compound & case & theory & remark & result \\
\hline
RbLaS2(10-14) with a HoHg(110) overlayer & - & r2SCAN+rVV10 with HSE06 band edges & this method failed a lab check: a barrier's change between two metals on one substrate; 4f levels left out & electron barrier 0.34 eV; hole barrier 3.08 eV \\
substitutional In at the SiO$_{2}$/Si(110) interface, Si site, abrupt interface model & at a coverage of 1.59 × 10¹⁴ atoms cm⁻² & HSE06 & energies inside the insulator are largely the cost of charging the slab; an idealized interface; this method failed its lab check & energy relative to the main interface site (in place of Si, in the interior of Si) 0.21 eV; energy relative to the main interface site (in place of Si, in the third atomic layer of Si) 0.00 eV; energy relative to the main interface site (in place of Si, in the second atomic layer of Si) 0.01 eV \\
a-HfSiO$_{4}$/crystalline AuRu interface, interfacial oxygen 7 nm⁻² & - & r2SCAN with HSE06 band edges & a learned potential made the glass; doubtful & hole barrier 2.541 eV \\
Pm-3m NbRh$_{3}$(111) grown on I4$_{1}$/amd SrCu$_{2}$O$_{2}$(100) & - & r2SCAN+rVV10 & this method failed a lab check: work of separation & work of separation 2.11 J/m² \\
SiGe(110)–ZrRuSi interface & - & r2SCAN & - & interface energy 1.10 J/m² \\
Fd-3m MgCu$_{2}$(111) grown on P2$_{1}$/c MoO$_{2}$(010) & - & r2SCAN+rVV10 & - & work of separation 2.26 J/m²; shortest distance across 1.93 Å; contact potential -2.05 eV \\
film of Au(111) on monoclinic tungsten trioxide-type WO$_{3}$(−101) & - & r2SCAN+rVV10 & this method failed a lab check: a work of adhesion's change between two substrates & work of separation 0.39 J/m²; work of adhesion (at most twice the metal's surface energy) 0.39 J/m²; contact angle 133 degrees \\
Pnma SrV2O6(001) on Cmcm MgTi2O5(001) & - & r2SCAN+rVV10 with HSE06 band edges & - & valence offset (film less substrate) -0.27 eV; conduction offset (film less substrate) -0.52 eV \\